Computed values

harmonic transition-state theory on RPBE//rev-vdW-DF2 gives dissociation of adsorbed SiHBr₃ into SiBr₃* and H* on Si-terminated t-MoSi₂(112) (tetragonal) a log10 of the reverse reaction rate per site in s⁻¹ at unit coverages and 300 °C of -3.0 and a log10 of the reactive sticking coefficient at 300 °C of -11.3.
harmonic transition-state theory on RPBE//rev-vdW-DF2 gives the reaction B2* → 2 B* on Si-terminated C54-TiSi2(111) (remark: the surface itself rearranges; the saddle has no imaginary mode on a rigid slab; the barrier may be too low, as DFT didn't follow the whole path) a log10 of the reverse reaction rate per site in s⁻¹ at unit coverages and 300 °C of 1.4.
harmonic transition-state theory on RPBE//rev-vdW-DF2 predicts that the reaction Ti(CH3CH(CH3)O)4* → Ti(CH3CH(CH3)O)3(CH3C(CH3)O)* + H* on Al-terminated Al3Ti(110) (remark: a lower minimum than the products' lies just after the saddle) has a log10 of the reverse reaction rate per site in s⁻¹ at unit coverages and 300 °C of 4.5.
harmonic transition-state theory on RPBE//rev-vdW-DF2 predicts that the reaction CHNH2* → NH2* + CH* on Si-terminated TaSi2(10-12) has a log10 of the reverse reaction rate per site in s⁻¹ at unit coverages and 300 °C of -6.2.
harmonic transition-state theory on rev-vdW-DF2 gives the reaction Ni(iPr-dad)2* → Ni(CH3CH(CH3)NCHCHNC(CH3)CH3)(iPr-dad)* + H* on Ni/Si-terminated NiSi(111) precovered with 13.0 Si per nm² (1.54 nm² cell, iPr-dad: 1,4-diisopropyl-1,4-diazabutadiene) (remark: this method missed its lab check on clean surfaces' barriers; the surface itself rearranges; the search may have missed a lower arrangement of the layer) a log10 of the reverse reaction rate per site in s⁻¹ at unit coverages and 300 °C of -8.5.
harmonic transition-state theory on RPBE//rev-vdW-DF2 predicts that adsorbed Si₃H₈ + adsorbed Cl → adsorbed SiH₃SiH₂SiH₂ + adsorbed HCl on Si-terminated CoSi₂(111) (remark: a pose with a barely broken bond is lower; a lower path, on which other bonds change too, may exist; DFT didn't follow the whole path) has a log10 of the reverse reaction rate per site in s⁻¹ at unit coverages and 300 °C of 2.7.
harmonic transition-state theory on r2SCAN+rVV10//rev-vdW-DF2 gives Si₂H₆(a) → SiH₃SiH₂(a) + H(a) on the Rh(111) surface with a preadsorbed chlorine density of 4.0 atoms/nm² (cell cross-section 1.01 nm^2) (remark: the same calculation in rev-vdW-DF2 missed its lab check on clean surfaces' barriers; a bond is so stretched that an adsorbate may be little more than its pieces; an adsorbed state may be short-lived; the saddle is mainly another motion than the bond's breaking; the slab's lower magnetic state isn't used) a log10 of the reverse reaction rate per site in s⁻¹ at unit coverages and 300 °C of -19.5.
harmonic transition-state theory on r2SCAN+rVV10//rev-vdW-DF2 gives the reaction Al(CH3CH(CH2)CH3)(acac)* → Al(acac)* + CH3CH(CH2)CH3* on Al-terminated θ-CuAl2(001) (acac: acetylacetonate) (remark: the same calculation in rev-vdW-DF2 missed its lab check on barriers; the surface itself rearranges) a log10 of the reverse reaction rate per site in s⁻¹ at unit coverages and 300 °C of 8.9.
harmonic transition-state theory on r2SCAN+rVV10//rev-vdW-DF2 predicts that the Co(CH₂CHCH₂)(CO)₃* fragmentation step giving Co(CH₂CHCH₂)(CO)₂* + CO* on a CoSi(100) slab with an Co/Si mixed termination (remark: the same calculation in rev-vdW-DF2 missed its lab check on barriers; the slab's lower magnetic state isn't used) has a log10 of the reverse reaction rate per site in s⁻¹ at unit coverages and 300 °C of -8.3 and a log10 of the reactive sticking coefficient at 300 °C of 0.0.
harmonic transition-state theory on r2SCAN+rVV10//rev-vdW-DF2 gives the reaction Ti(C2H4)Cl3* → TiCl3* + C2H4* on Al-terminated γ-TiAl(110) (remark: the same calculation in rev-vdW-DF2 missed its lab check on barriers; the energy of spin polarization is rev-vdW-DF2's; the slab's lower magnetic state isn't used) a log10 of the reverse reaction rate per site in s⁻¹ at unit coverages and 300 °C of 11.2.
harmonic transition-state theory on RPBE//rev-vdW-DF2 gives dissociation of adsorbed CH₂NH into CHNH* and H* on Al-terminated Al₃Ta(110) (remark: a lower minimum than the products' lies just after the saddle) a log10 of the reverse reaction rate per site in s⁻¹ at unit coverages and 300 °C of 8.2.
harmonic transition-state theory on RPBE//rev-vdW-DF2 predicts that the SiHF₃* → SiF₃* + H* step on ruthenium/silicon-terminated CsCl-type RuSi(110) (remark: the path may rise further; it probably has a faster way to split; only an estimate, as no saddle converged) has a log10 of the reverse reaction rate per site in s⁻¹ at unit coverages and 300 °C of 7.2 and a log10 of the reactive sticking coefficient at 300 °C of -3.8.
harmonic transition-state theory on RPBE//rev-vdW-DF2 predicts that the reaction Mo(C6H6)2* → Mo(cyclo[CCHCHCHCHCH])(C6H6)* + H* on Mo(111) has a log10 of the reverse reaction rate per site in s⁻¹ at unit coverages and 300 °C of -18.0 and a log10 of the reactive sticking coefficient at 300 °C of -9.7.
harmonic transition-state theory on RPBE//rev-vdW-DF2 gives the decomposition of surface-bound CF₂O to surface-bound CFO and fluorine adatom on Co(0001) a log10 of the reverse reaction rate per site in s⁻¹ at unit coverages and 300 °C of 1.9 and a log10 of the reactive sticking coefficient at 300 °C of -9.0.
harmonic transition-state theory on r2SCAN+rVV10//rev-vdW-DF2 gives the reaction H2* → 2 H* on Ru(0001) precovered with 2.9 tmm per nm² (1.02 nm² cell, tmm: trimethylenemethane) (remark: the same calculation in rev-vdW-DF2 missed its lab check on clean surfaces' barriers) a log10 of the reverse reaction rate per site in s⁻¹ at unit coverages and 300 °C of 7.6 and a log10(s_r) at 300 °C, with s_r the reactive sticking coefficient without blocking by the layer of 0.0.
harmonic transition-state theory on optB88-vdW//rev-vdW-DF2 gives the reaction Al(MeCp)I* → AlI* + (MeCp)* on Al/Sc-terminated Al3Sc(111) (remark: the same calculation in rev-vdW-DF2 missed its lab check on barriers) a log10 of the reverse reaction rate per site in s⁻¹ at unit coverages and 300 °C of 7.5.
harmonic transition-state theory on RPBE//rev-vdW-DF2 gives the elementary step Co(PF₂)* → Co* + PF₂* on the Al/Co-terminated CoAl(110) slab (remark: may include the slab's own magnetism; the program warned about an electronic state) a log10 of the reverse reaction rate per site in s⁻¹ at unit coverages and 300 °C of 6.7.
harmonic transition-state theory on RPBE//rev-vdW-DF2 predicts that the elementary step BBB* → B2* + B* on the Si-terminated (011) surface of PtSi (axes b < a < c) (remark: the surface itself rearranges; a lower minimum than the products' lies just after the saddle) has a log10 of the reverse reaction rate per site in s⁻¹ at unit coverages and 300 °C of 11.8.
harmonic transition-state theory on r2SCAN+rVV10//rev-vdW-DF2 gives the reaction NO* → N* + O* on Si-terminated ZrSi2(021) (axes c < a < b) (remark: the same calculation in rev-vdW-DF2 missed its lab check on barriers; no saddle was found on the path) a log10 of the reverse reaction rate per site in s⁻¹ at unit coverages and 300 °C of -17.8.
harmonic transition-state theory on r2SCAN+rVV10//rev-vdW-DF2 predicts that the surface reaction SiI₃N(C(CH₃)(NCH(CH₃)₂))(CH(CH₃)₂)(ads) → SiI₂N(C(CH₃)(NCH(CH₃)₂))(CH(CH₃)₂)(ads) + I(ads) on NiSi₂(111) (Si termination) (remark: the same calculation in rev-vdW-DF2 missed its lab check on barriers; the barrier may be too low, as DFT didn't follow the whole path) has a log10 of the reverse reaction rate per site in s⁻¹ at unit coverages and 300 °C of -4.6 and a log10 of the reactive sticking coefficient at 300 °C of -6.2.
harmonic transition-state theory on RPBE//rev-vdW-DF2 predicts that the reaction W(CH3)6* → W(CH3)5* + CH3* on Si-terminated tetragonal WSi2(112) has a log10 of the reverse reaction rate per site in s⁻¹ at unit coverages and 300 °C of 2.8 and a log10 of the reactive sticking coefficient at 300 °C of -7.7.
harmonic transition-state theory on rev-vdW-DF2 predicts that the reaction SiH3SiH2SiH2* → SiH3SiH2* + SiH2* on Ni-terminated δ-Ni2Si(100) (axes b < a < c) (remark: this method missed its lab check on barriers; a bond is so stretched that an adsorbate may be little more than its pieces; only an estimate, as no saddle converged) has a log10 of the reverse reaction rate per site in s⁻¹ at unit coverages and 300 °C of 6.0.
harmonic transition-state theory on optB88-vdW//rev-vdW-DF2 gives the reaction NbH3Cp2* + H* → NbH3(Cp)* + CpH* on Si-terminated NbSi2(10-12) (remark: the same calculation in rev-vdW-DF2 missed its lab check on barriers; the surface itself rearranges; the saddle is only one stage's, and another may be higher; the barrier may be far too high, as the path may not begin at the reactant's lowest pose; DFT didn't follow the whole path) a log10 of the reverse reaction rate per site in s⁻¹ at unit coverages and 300 °C of -10.1.
harmonic transition-state theory on optB88-vdW//rev-vdW-DF2 predicts that the reaction Al(CH2CHCH2)(C2H5)* → Al(CH2CHCH2)* + C2H5* on Al/Rh-terminated RhAl(110) (remark: the same calculation in rev-vdW-DF2 missed its lab check on barriers; the path may not begin at the reactant's pose) has a log10 of the reverse reaction rate per site in s⁻¹ at unit coverages and 300 °C of 9.2.
harmonic transition-state theory on RPBE//rev-vdW-DF2 gives the conversion of N₂H₄* and O* to NH₂NH* and OH* on the mixed Mo–N termination of β-Mo₂N(001) a log10 of the reverse reaction rate per site in s⁻¹ at unit coverages and 300 °C of 10.8.
harmonic transition-state theory on RPBE//rev-vdW-DF2 predicts that AlI₂* + NiCl₂* → AlClI₂* + NiCl* on NiAl(110) (Al/Ni termination) (remark: a pose with a barely broken bond is lower; further bonds break past the saddle) has a log10 of the reverse reaction rate per site in s⁻¹ at unit coverages and 300 °C of 7.7.
harmonic transition-state theory on rev-vdW-DF2 gives SiHI₃(ads) → SiHI₂(ads) + I(ads) on Si-terminated RhSi(011) (MnP type, axes b < a < c) (remark: this method missed its lab check on barriers; no saddle was found on the path) a log10 of the reverse reaction rate per site in s⁻¹ at unit coverages and 300 °C of -2.4 and a log10 of the reactive sticking coefficient at 300 °C of 0.0.
harmonic transition-state theory on r2SCAN+rVV10//rev-vdW-DF2 predicts that the reaction [CH3][N]1[SiH]2[N]([CH3])[C]12[CH3]* → cyclo[C(CH3)N(CH3)SiHN(CH3)]* on Ir(111) (remark: the same calculation in rev-vdW-DF2 missed its lab check on barriers; it probably has a faster way to split; further bonds break past the saddle) has a log10 of the reverse rate constant in s⁻¹ at 300 °C of 4.3 and a log10 of the reactive sticking coefficient at 300 °C of 0.0.
harmonic transition-state theory on rev-vdW-DF2 predicts that the dissociation of SiH₂I₂* into SiHI₂* and H* on the Si-terminated HfSi(210) surface (lattice parameters b < c < a) (remark: this method missed its lab check on barriers; an adsorbate has partly split; it probably has a faster way to split) has a log10 of the reverse reaction rate per site in s⁻¹ at unit coverages and 300 °C of 7.3.
harmonic transition-state theory on r2SCAN+rVV10//rev-vdW-DF2 predicts that RuH(PF₃)₄(ads) → RuH(PF₃)₃(ads) + PF₃(ads) on RuAl(100) with Al termination (remark: the same calculation in rev-vdW-DF2 missed its lab check on barriers; an adsorbate has partly split) has a log10 of the reverse reaction rate per site in s⁻¹ at unit coverages and 300 °C of -13.7.